First-principles data

With r2SCAN, we obtain for the (001) surface of Na3AlF6 (space group Immm) (ending in NaF over NaAlF4, from the bulk band edges) an electron affinity χ of 0.85 eV.
With r2SCAN, we obtain for the (001) facet of LiCa2InGe2 (space group Pnma) (LiCaGe termination above In, from the bulk band edges) an electron affinity χ of 2.72 eV.
Calculations on the (11-1) facet of Ba2NdBiO6 (space group C2/m) (Ba2O termination above O, from the bulk band edges) with HSE06 (remark: 4f levels left out) yield an electron affinity χ of 1.50 eV.
With r2SCAN, we obtain for the (0001) facet of Mg3Nb6O11 (space group P-3m1) (Mg termination above Mg and 3 O, from the bulk band edges) an electron affinity χ of 3.09 eV.
With r2SCAN, we obtain for the (110) facet of ordered HgGe0.5Si0.5P2 (space group I-4) (P termination above HgGe, from the bulk band edges) an electron affinity χ of 4.23 eV.
With HSE06, we obtain for the (001) facet of CaFe3O5 (space group Cmcm) (CaO termination above O, from the bulk band edges) an electron affinity χ of 1.56 eV.
Calculations on the (010) facet of LiLa4NiO8 (space group Cmmm) (2 O termination above 2 La, from the bulk band edges) with r2SCAN+U yield an electron affinity χ of 2.67 eV.
Measurements on SrBi2Ta2O9 (Cmc21) find an electron affinity of 3.4 eV (film, XPS). With HSE06, we obtain for the (100) facet of SrBi2Ta2O9 (space group Aea2) (a half-occupied layer of O termination above SrBi2Ta2O3, from the bulk band edges) an electron affinity χ of 4.09 eV.
Calculations on the (010) facet of MnFeV4O12 (space group C2) (2 O termination above MnV2, from the bulk band edges) with HSE06 yield an electron affinity χ of 5.24 eV.
Calculations on the (01-12) facet of β-NaN3 (N termination above NaN, from the bulk band edges) with HSE06 yield an electron affinity χ of 0.66 eV.
With HSE06, we obtain for the (110) facet of SrRh2F11 (space group I4/mcm) (F (out of Rh2F4) termination above RhF4, from the bulk band edges) an electron affinity χ of 7.61 eV.
Calculations on the (110) facet of Rb4Mg3H10 (space group Cmce) (Rb termination above MgH2, from the bulk band edges) with r2SCAN yield an electron affinity χ of 0.61 eV.
With HSE06, we obtain for the (102) facet of ordered Mg0.25Cd0.5Zn0.25Te (space group I-4) (MgCd2ZnTe3 termination above Te, from the bulk band edges) an electron affinity χ of 3.76 eV.
With HSE06, we obtain for the (100) facet of BaMgSi (space group Pnma) (Ba termination above Mg, from the bulk band edges) (remark: The ionisation energy lies outside the usual range, so it may be wrong) an electron affinity χ of 1.39 eV.
With HSE06, we obtain for the (110) surface of epsilon-Bi2O3 (space group Pccn) (ending in BiO over BiO and 2 O, from the bulk band edges) an electron affinity χ of 2.42 eV.
With HSE06, we obtain for the (010) facet of Co3Cr4(PO4)6 (space group P-1) (O (out of CrO3) termination above CrO2 (out of CrO3) and P, from the bulk band edges) an electron affinity χ of 3.57 eV.
Calculations on the (001) facet of SrIn2Se4 (space group Fddd) (a half-occupied layer of Se termination above In, In, 4 Se, In, In, 2 Se, 2 Sr, 2 Se, In, In, 4 Se, In, In, 2 Se and 2 Sr, from the bulk band edges) with r2SCAN+rVV10 yield an electron affinity χ of 4.38 eV.
Calculations on the (110) facet of In4GeS4 (space group Pa-3) (a half-occupied layer of In2Ge2S2 termination above In, from the bulk band edges) with HSE06 yield an electron affinity χ of 4.30 eV.
With r2SCAN+rVV10, we obtain for the (10-10) surface of Cs3Bi2Br9 (space group P-3m1) (ending in half a plane of CsBr over 2 Br, from the bulk band edges) an electron affinity χ of 3.37 eV.
With r2SCAN+U, we obtain for the (010) facet of BaTi8O16 (space group P-1) (a half-occupied layer of Ba termination above 2 O, from the bulk band edges) an electron affinity χ of 2.95 eV.
Calculations on the (101) facet of USb2O6 (space group C2/m) (O (out of SbO2) termination above O, SbO (out of SbO2) and U, from the bulk band edges) with HSE06 yield an electron affinity χ of 3.90 eV.
Calculations on the (11-1) surface of LiN3 (space group C2/m) (ending in N over LiN, from the bulk band edges) with r2SCAN yield an electron affinity χ of 1.87 eV.
With r2SCAN+rVV10, we obtain for the (20-1) facet of AgCuIn2Te2Se2 (space group C2) (CuInTe2 termination above Se, from the bulk band edges) an electron affinity χ of 4.90 eV.
Calculations on the (110) facet of Tl4Nb2S11 (space group P-1) (TlS3 termination above Tl, from the bulk band edges) with r2SCAN+rVV10 yield an electron affinity χ of 3.75 eV.
With HSE06, we obtain for the (11-20) facet of Mg3Ga2S6 (space group R3) (MgS2 termination above 2 Mg, from the bulk band edges) an electron affinity χ of 3.36 eV.
With r2SCAN+U, we obtain for the (10-11) surface of BaMn2F6 (space group P-31m) (ending in F over F and Mn, from the bulk band edges) an electron affinity χ of 2.22 eV.
Calculations on the (001) surface of ZnGa2SiAs4 (space group I-42m) (ending in half a plane of Ga over 2 As, from the bulk band edges) with HSE06 yield an electron affinity χ of 3.28 eV.
With HSE06, we obtain for the (010) facet of RbH2PO3 (space group P21/c) (H (out of H2O) termination above Rb (out of RbO), a half-occupied layer of P2O2, O (out of RbO), 2 H, O, HO (out of H2O) and O, from the bulk band edges) an electron affinity χ of -0.89 eV.
With HSE06, we obtain for the (010) facet of CrP3O9 (space group P21/c) (O termination above PO, from the bulk band edges) an electron affinity χ of 4.20 eV.
Calculations on the (11-20) facet of YCo(CN)6 (space group P63/mmc) (2 C termination above 2 N and YCoC2N2, from the bulk band edges) with HSE06 yield an electron affinity χ of 1.49 eV.
Calculations on the (10-10) facet of hexagonal Na3Bi (space group P63/mmc) (a half-occupied layer of Na termination above Na2Bi, from the bulk band edges) with HSE06 yield an electron affinity χ of 2.70 eV.
With r2SCAN, we obtain for the (102) facet of ZrCuSiAs-type LaZnAsO (ZnO termination above As, from the bulk band edges) an electron affinity χ of 3.04 eV.